Compound; Space group; Case; Theory; Remark; Result; experiment
Mg2GaSi; Amm2, no. 38; -; r2SCAN meta-GGA; -; "lattice constant a 3.915 Å; lattice constant b 4.108 Å; lattice constant c 9.535 Å; density 3.170 g/cm³; mean distance to the nearest neighbour 2.582 Å; shortest distance from Ga to its first shell of neighbours 2.465 Å"; -
Sr2Ag2AsPO8; Amm2, no. 38; uniaxially strained by -2% along [010]; r2SCAN meta-GGA; -; "lattice constant a 7.261 Å; lattice constant b 5.863 Å; lattice constant c 9.544 Å; density 5.107 g/cm³; mean distance to the nearest neighbour 1.849 Å; shortest distance from Ag to its first shell of neighbours 2.331 Å"; -
Ta4Au; I4/m; -; r2SCAN meta-GGA; -; "lattice constant a 7.152 Å; lattice constant c 3.491 Å; density 17.13 g/cm³; mean distance to the nearest neighbour 2.834 Å; mean distance from Ta to its 14 nearest neighbours 3.042 Å"; -
V3Mo2; R-3m, no. 166; external pressure of 3 GPa; r2SCAN meta-GGA; -; "lattice constant a 4.222 Å; lattice constant c 13.54 Å; density 8.216 g/cm³; mean distance to the nearest neighbour 2.585 Å; shortest distance from V to its first shell of neighbours 2.579 Å; longest distance from V to its first shell of neighbours 3.038 Å"; -
La4Cu3Ge; Pmm2, no. 25; +2.4% biaxial strain parallel to (001); DFT (PBEsol); -; "lattice constant a 4.248 Å; lattice constant b 4.394 Å; lattice constant c 10.40 Å; density 7.002 g/cm³; mean distance to the nearest neighbour 2.769 Å; shortest distance from La to its first shell of neighbours 2.958 Å"; -
BeO; Pm-3n, no. 223; external pressure of 5 GPa; r2SCAN meta-GGA; -; "lattice constant a 4.607 Å; density 2.548 g/cm³; mean distance to the nearest neighbour 1.629 Å; shortest distance from O to its first shell of neighbours 1.629 Å; longest distance from O to its first shell of neighbours 1.629 Å; change in volume -2.655 %"; BeO (alpha, hexagonal, P63mc) at ambient pressure: density = 3 g/cm³
TiAs; P-6m2; -; r2SCAN meta-GGA; -; "lattice constant a 3.485 Å; lattice constant c 3.344 Å; density 5.799 g/cm³; mean distance to the nearest neighbour 2.616 Å; shortest distance from As to its first shell of neighbours 2.616 Å; longest distance from As to its first shell of neighbours 2.616 Å"; -
GaB2N2P; I-4m2, no. 119; -; DFT (PBEsol); -; "lattice constant a 2.976 Å; lattice constant c 12.93 Å; density 4.361 g/cm³; mean distance to the nearest neighbour 1.772 Å; shortest distance from Ga to its first shell of neighbours 1.920 Å; longest distance from Ga to its first shell of neighbours 1.920 Å"; -
SnPt2Se6; R-3; -; r2SCAN+D3(BJ); -; "lattice constant a 6.483 Å; lattice constant c 17.27 Å; density 7.787 g/cm³; mean distance to the nearest neighbour 2.533 Å; mean distance from Pt to its 6 nearest neighbours 2.515 Å"; -
CsCl-type FeV; -; -; r2SCAN meta-GGA; doubtful; "lattice constant a 2.939 Å; density 6.983 g/cm³; mean distance to the nearest neighbour 2.545 Å; shortest distance from V to its first shell of neighbours 2.545 Å; longest distance from V to its first shell of neighbours 2.545 Å"; a = 2.91 Å (CsCl type)
MgCu2GeTe4; I-42m, no. 121; +3% biaxial strain parallel to (001); r2SCAN meta-GGA; -; "lattice constant a 6.353 Å; lattice constant c 11.52 Å; density 5.245 g/cm³; mean distance to the nearest neighbour 2.635 Å; shortest distance from Te to its first shell of neighbours 2.598 Å; longest distance from Te to its first shell of neighbours 2.847 Å"; -
beta-cristobalite-type GeO2; I-42d, no. 122; uniaxially strained by -1.2% along [001]; HSE06 hybrid DFT; -; "lattice constant a 5.141 Å; lattice constant c 7.496 Å; density 3.508 g/cm³; mean distance to the nearest neighbour 1.737 Å; shortest distance from O to its first shell of neighbours 1.737 Å; longest distance from O to its first shell of neighbours 1.737 Å"; unstrained GeO2 (phase not stated): density = 4.25 g/cm³
K2CoF2Br2; C2/m, no. 12; -; HSE06 hybrid DFT; -; "lattice constant a 12.76 Å; lattice constant b 4.026 Å; lattice constant c 7.451 Å; density 3.405 g/cm³; mean distance to the nearest neighbour 2.345 Å; β of the conventional cell 121.4 °"; -
In3N2P; P3m1, no. 156; uniaxially strained by +2% along [11-20]; r2SCAN meta-GGA; -; "lattice constant a 3.735 Å; lattice constant c 18.33 Å; density 5.971 g/cm³; mean distance to the nearest neighbour 2.246 Å; shortest distance from In to its first shell of neighbours 2.167 Å; longest distance from In to its first shell of neighbours 2.515 Å"; -
ordered Sn0.5Ge1.5C; P3m1, no. 156; -; r2SCAN meta-GGA; -; "lattice constant a 3.610 Å; lattice constant c 9.030 Å; density 5.878 g/cm³; mean distance to the nearest neighbour 2.050 Å; shortest distance from Ge to its first shell of neighbours 1.975 Å; longest distance from Ge to its first shell of neighbours 2.169 Å"; -
CaInO2Cl; C2/m, no. 12; -; HSE06 hybrid DFT; -; "lattice constant a 11.18 Å; lattice constant b 3.942 Å; lattice constant c 8.662 Å; density 3.999 g/cm³; mean distance to the nearest neighbour 2.263 Å; β of the conventional cell 104.7 °"; -
In2Al3As5; I-4m2; -; r2SCAN meta-GGA; -; "lattice constant a 4.131 Å; lattice constant c 29.25 Å; density 4.560 g/cm³; mean distance to the nearest neighbour 2.502 Å"; -
In3GaSe2S2; R3m; -; r2SCAN+D3(BJ); -; "lattice constant a 3.875 Å; lattice constant c 49.20 Å; density 4.953 g/cm³; mean distance to the nearest neighbour 2.537 Å; shortest distance from Ga to its first shell of neighbours 2.494 Å; longest distance from Ga to its first shell of neighbours 2.618 Å"; -
NaAlS2; P-3m1; -; r2SCAN meta-GGA; -; "lattice constant a 3.537 Å; lattice constant c 6.589 Å; density 2.654 g/cm³; mean distance to the nearest neighbour 2.535 Å"; -
LaPd2As2; Fmmm, no. 69; -; DFT (PBEsol); -; "lattice constant a 6.044 Å; lattice constant b 6.055 Å; lattice constant c 10.39 Å; density 8.760 g/cm³; mean distance to the nearest neighbour 2.669 Å; mean distance from La to its 16 nearest neighbours 3.320 Å"; -
Ni2AuCu3; P4/mmm, no. 123; -; r2SCAN meta-GGA; -; "lattice constant a 2.893 Å; lattice constant c 8.656 Å; density 11.57 g/cm³; mean distance to the nearest neighbour 2.470 Å"; -
NbMo2Se2Te4; P3m1, no. 156; external pressure of 3 GPa; r2SCAN+rVV10; -; "lattice constant a 3.471 Å; lattice constant c 20.30 Å; density 7.475 g/cm³; mean distance to the nearest neighbour 2.663 Å; shortest distance from Mo to its first shell of neighbours 2.694 Å; longest distance from Mo to its first shell of neighbours 2.704 Å"; -
MgCdSTe; P3m1, no. 156; uniaxially strained by +1% along [0001]; HSE06 hybrid DFT; -; "lattice constant a 4.345 Å; lattice constant c 7.156 Å; density 4.207 g/cm³; mean distance to the nearest neighbour 2.564 Å; shortest distance from S to its first shell of neighbours 2.446 Å; longest distance from S to its first shell of neighbours 2.623 Å"; -
AuSnSb; P3m1; -; r2SCAN meta-GGA; -; "lattice constant a 4.128 Å; lattice constant c 5.062 Å; density 9.725 g/cm³; mean distance to the nearest neighbour 2.796 Å; shortest distance from Sb to its first shell of neighbours 2.789 Å; longest distance from Sb to its first shell of neighbours 2.789 Å"; -